compound  space group  theory  result
MoTi5N6  P4/mmm  PET-OMat-S (machine-learned potential)  shear modulus (Hill average) 132.6 GPa; Young's modulus (Hill average) 342.8 GPa; elastic constant C11 462.9 GPa; elastic constant C12 231.1 GPa; elastic constant C13 139.4 GPa; elastic constant C33 533.6 GPa
Ca3Al  Pm-3m  PET-OMat-S (machine-learned potential)  shear modulus (Hill average) 10.49 GPa; Young's modulus (Hill average) 27.52 GPa; elastic constant C11 28.47 GPa; elastic constant C12 22.48 GPa; elastic constant C13 22.36 GPa; elastic constant C33 28.63 GPa
Hg₃MnSe₄  #111  MACE-MPA-0 (machine-learned potential)  shear modulus (Hill average) 11.98 GPa; Young's modulus (Hill average) 32.71 GPa; Poisson's ratio (Hill average) 0.365; longitudinal speed of sound in a polycrystal 2.879 km/s; transverse speed of sound in a polycrystal 1.327 km/s; elastic Debye temperature 143.8 K
PbZnPAs  #160  PET-OMAD-S (machine-learned potential)  shear modulus (Hill average) 25.42 GPa; Young's modulus (Hill average) 65.81 GPa; elastic constant C11 101.2 GPa; elastic constant C12 41.10 GPa; elastic constant C13 22.85 GPa; elastic constant C33 104.5 GPa
AlIn₂BSb₄  #38  PET-OMAD-S (machine-learned potential)  shear modulus (Hill average) 24.47 GPa; Young's modulus (Hill average) 63.53 GPa; Poisson's ratio (Hill average) 0.298; Vickers hardness (empirical estimate) 3.695 GPa; longitudinal speed of sound in a polycrystal 3.930 km/s; transverse speed of sound in a polycrystal 2.107 km/s
HgBa₂O₂Br₂  #12  SevenNet-l3i5+D3(BJ) (machine-learned potential)  shear modulus (Hill average) 14.38 GPa; Young's modulus (Hill average) 38.24 GPa; Poisson's ratio (Hill average) 0.330; longitudinal speed of sound in a polycrystal 3.098 km/s; transverse speed of sound in a polycrystal 1.560 km/s; elastic Debye temperature 174.1 K
K2AuBr2Cl2  Cmmm  DFT (PBEsol)  shear modulus (Hill average) 7.05 GPa; Young's modulus (Hill average) 17.91 GPa; highest zone-centre vibration of the computed cell 266.6 cm⁻¹; energy of mixing from K2AuBr4 and K2AuCl4 in the P4/mmm structure 0.805 meV/atom; Poisson's ratio (Hill average) 0.271; longitudinal speed of sound in a polycrystal 2.397 km/s
AlFe₄VSi₂  #166  DFT (PBEsol)  shear modulus (Hill average) 159.0 GPa; Young's modulus (Hill average) 395.4 GPa; elastic constant C11 471.9 GPa; elastic constant C12 149.2 GPa; elastic constant C13 152.1 GPa
Ba₂GeSe₄  #40  DFT (PBEsol)  shear modulus (Hill average) 12.57 GPa; Young's modulus (Hill average) 32.84 GPa; Poisson's ratio (Hill average) 0.306; longitudinal speed of sound in a polycrystal 2.993 km/s; transverse speed of sound in a polycrystal 1.583 km/s
CdK₂GeO₄  #82  SevenNet-l3i5 (machine-learned potential)  shear modulus (Hill average) 14.32 GPa; Young's modulus (Hill average) 38.84 GPa; elastic constant C11 100.0 GPa; elastic constant C12 31.54 GPa; elastic constant C13 44.03 GPa; elastic constant C33 38.51 GPa
Ba₃SiSe₃SO  #8  MACE-MPA-0 (machine-learned potential)  shear modulus (Hill average) 14.79 GPa; Young's modulus (Hill average) 38.47 GPa; highest zone-centre vibration of the computed cell 849.8 cm⁻¹; energy of mixing from Ba3SiS4O and Ba3SiSe4O in the R3m structure -1.963 meV/atom; Poisson's ratio (Hill average) 0.301; longitudinal speed of sound in a polycrystal 3.439 km/s
InAgSTe  #24  DFT (PBEsol)  shear modulus (Hill average) 14.31 GPa; Young's modulus (Hill average) 39.19 GPa; highest zone-centre vibration of the computed cell 282.1 cm⁻¹; Poisson's ratio (Hill average) 0.370; longitudinal speed of sound in a polycrystal 3.495 km/s; transverse speed of sound in a polycrystal 1.589 km/s
Ra2SrS3  Immm  PET-MAD-S 1.6 (machine-learned potential)  shear modulus (Hill average) 26.21 GPa; Young's modulus (Hill average) 65.77 GPa; Poisson's ratio (Hill average) 0.255; longitudinal speed of sound in a polycrystal 3.861 km/s; transverse speed of sound in a polycrystal 2.215 km/s; elastic Debye temperature 228.5 K
LaInNa₂IBr₅  #1  DFT (PBEsol)  shear modulus (Hill average) 4.37 GPa; Young's modulus (Hill average) 11.95 GPa; Poisson's ratio (Hill average) 0.368; longitudinal speed of sound in a polycrystal 2.307 km/s; transverse speed of sound in a polycrystal 1.056 km/s
InGaNBi  #6  PET-OMat-S (machine-learned potential)  shear modulus (Hill average) 21.55 GPa; Young's modulus (Hill average) 55.46 GPa; Poisson's ratio (Hill average) 0.287; longitudinal speed of sound in a polycrystal 3.098 km/s; transverse speed of sound in a polycrystal 1.694 km/s; elastic Debye temperature 199.1 K
Sc₄Tb  #69  PET-OMat-S (machine-learned potential)  shear modulus (Hill average) 20.93 GPa; Young's modulus (Hill average) 54.61 GPa; highest zone-centre vibration of the computed cell 191.9 cm⁻¹; Poisson's ratio (Hill average) 0.304; longitudinal speed of sound in a polycrystal 4.149 km/s; transverse speed of sound in a polycrystal 2.200 km/s